First-principles data

clean W(110), reaction Hf(NMe2)4 → Hf(NMe2)3* + NMe2* (Hf(NMe2)4 = tetrakis(dimethylamido)hafnium) at a full inhibitor layer of acetylacetone (enol) (bound by Hacac → C5H7O2* + ½ H2; 2.7 per nm²), 10 Pa gas pressure, 1.48 nm² cell
functional: transition-state theory on optB88-vdW//r²SCAN+rVV10
remark: not checked against measurements; an unconfirmed saddle; the inhibitors move aside, over an unknown barrier; the product can fall back, so it assumes a further step that takes 1 s; with estimated vibrations
base-10 logarithm of the per-site net rate in s⁻¹ at 150 °C, assuming no competing reactions: -21.1
base-10 logarithm of the per-site net rate in s⁻¹ at 250 °C, assuming no competing reactions: -18.4
base-10 logarithm of the per-site net rate in s⁻¹ at 350 °C, assuming no competing reactions: -17.3

ZnInGaO4 in R3m, Si on In's site, with the pure elements as reservoirs
functional: HSE06
remark: not checked against measurements
midgap formation energy: -2.74 eV
preferred defect charge q with the electron chemical potential at mid-gap: 1 e
ΔE_f(q = +1) with the Fermi energy at the VBM: -4.26 eV

CHNC* on Co(0001)
functional: rev-vdW-DF2
q_Bader(ads): -0.89 e
ΔΦ_ads at an area of 0.85 nm² per adsorbate: -0.01 eV
largest harmonic frequency of the adsorbed species: 2913 cm-1

amorphous HfO₂ surface with an OH density of 6.7 nm⁻², reaction O-H* + Hf(MeCp)2Me2 → O-Hf(MeCp)Me2* + MeCpH (Hf(MeCp)2Me2 = dimethylbis(methylcyclopentadienyl)hafnium) at a full inhibitor layer of acetic acid (bound by AcOH + OH* → C2H3O2* + H2O; 6.7 per nm²), less one molecule per cell,, 1.19 nm² surface unit cell
functional: HSE06-D3(BJ)//r²SCAN+rVV10
remark: not checked against measurements; a surface atom is drawn up, over an unknown barrier; one patch of a glass that a learned potential made
E(adsorbed products) − E(separated reactants): 0.09 eV
ΔE_rxn (separated reactants → separated products): 0.30 eV

diamond (carbon), Nb on a lattice site, defect charge -1, spin moment 2 μ_B, phonon-electron scattering not included
functional: PBEsol (partly with r²SCAN force constants) + T-matrix and Boltzmann transport
remark: the same calculation in r2SCAN missed its lab check on dopants that give free carriers; leaves out scattering by the defect's spin or reorientation; rough, as it's largely extrapolated to long waves; from a small supercell, whose images affect the defect strongly
κ_ph (T = 300 K, n_def = 1 × 10²¹ cm⁻³): 109 W/m·K

silicon, complex of Zn on a lattice site and the vacancy, charge -2, spin 1, about C3v symmetry, nucleus: Zn with 3 Si at 2.38 Å, part of the defect, 3.58 Å from the atom with the most spin
functional: DD-PBE0 on HSE06 geometries
⁶⁷Zn quadrupolar coupling constant C_Q: 51.8 MHz
Voronoi spin population of the atom: 0.018 electrons

pristine NiAl(110), C atom (bonded to 3 H and N; one of 4 alike) of intact adsorbed SiMe2(NMe2)2, adsorbate coverage of 1.08 per nm²
functional: r²SCAN+rVV10
d_min(C–H): 1.09 Å
C-H bond length (max): 1.10 Å
bonded C–N distance: 1.48 Å
perpendicular height above the outermost heavy atom of the adsorbate-free substrate: 3.0 Å

zinc-blende silicon carbide, interstitial Ni, neutral point defects, number density 1·10²⁰ cm⁻³
functional: r²SCAN + T-matrix and Boltzmann transport
remark: this method missed its lab check; may not be converged in the phonon mesh
lattice thermal conductivity at 300 K with a boundary scattering length of 20 nm: 31.5 W/m·K
lattice thermal conductivity at 300 K with a boundary scattering length of 100 nm: 72.0 W/m·K
lattice thermal conductivity at 300 K with a boundary scattering length of 1000 nm: 119 W/m·K

MeSO3H adsorbed on amorphous Al2O3 with 7.2 OH per nm², coverage 0.90 per nm², reacted: split into CH3SO3 (on Al) and H (on O), 1 O-H bond opened
functional: rev-vdW-DF2//r²SCAN+rVV10
remark: not checked against measurements; one small patch, and a learned potential made the glass; the surface is metastable, as it has a lower form; other products may be lower
ΔE_ads, reactive, from the gas phase (exothermic < 0): -2.00 eV

bare AlN(10-10), etch step COF2(g) → COF (on 1 Al and 1 N) + F (on 1 Al) (COF2 breaking its C-F bond), 0.93 nm² cell
functional: r²SCAN+rVV10
remark: charges from the smooth valence density
total Bader charge of the gas-derived atoms in the adsorbed product state: -0.68 e

Ru(0001), with a quarter layer of O in hcp hollows (2×2), W atom (in Cl3OW; bonded to O and 3 Cl, and to O and Ru of the surface) of reacted WOCl4 (split into Cl3OW (on O and Ru) and Cl (on Ru)), coverage 0.99 per nm²
functional: PBEsol ΔSCF on r²SCAN+rVV10 geometries
remark: not checked against measurements; other products may be lower; less sure for a transition metal in a compound
shift in tungsten 4f7/2 binding energy, after addition of the substrate's work function before adsorption, from that of tungsten bonded to O and 4 Cl in WOCl₄ vapour: -4.43 eV

slab model of the cubic ZrO₂ (100) surface (Fm-3m, free-standing, 8 cation layers), clean surface, symmetry-constrained
functional: r²SCAN+rVV10
remark: not checked against measurements; keeps its phase only while its symmetry is held
effective coordination number in cation layer 1 from the surface, averaged over both faces: 5.3
effective coordination number in cation layer 2 from the surface, averaged over both faces: 7.8
effective coordination number in cation layer 3 from the surface, averaged over both faces: 7.9
effective coordination number in cation layer 4 from the surface, averaged over both faces: 8.0